[RPBE ΔSCF on r2SCAN+rVV10 geometries] bare, unpassivated (110) NiAl, surface Ni atom (bonded to 6 Al and 4 Ni, and to Sn of the adsorbate; 0.2 Å below the adsorbate-free surface's top heavy atom) beside intact adsorbed SnCl4, coverage 1.08 × 10¹⁴ cm⁻² (remark: its lab check passed, but had no case like this; partly dissociated, with a bond stretched by over 18%; at best metastable, as a reacted form is lower): core-level Ni 2p3/2 binding energy (from the Fermi level, calibrated to one measured line) = 853.01 eV, core-level Ni 2p3/2 binding-energy shift (relative to the substrate's own line) = 0.14 eV
[RPBE ΔSCF on r2SCAN+rVV10 geometries] pristine (010) facet of Pnma NiSi (smallest lattice constant b), surface Ni atom (bonded to 4 Si, and to C of the adsorbate; 0.3 Å above the adsorbate-free surface's top heavy atom) beside intact adsorbed CO, coverage 0.89 × 10¹⁴ cm⁻² (remark: its lab check passed, but had no case like this; the thin slab distorts; the surface is metastable, as it has a lower form; its calibration, in a metal, may not carry over): core-level Ni 2p3/2 binding energy (from the Fermi level, calibrated to one measured line) = 853.65 eV